1. Sn2Si6C5Ge3 [Pm], neutral Ge antisite on the Sn site (Ge_Sn) (next to 3 C and 1 Ge), 32-atom cell, chemical potentials of the pure elements: DFT (PBEsol) formation energy -0.46 eV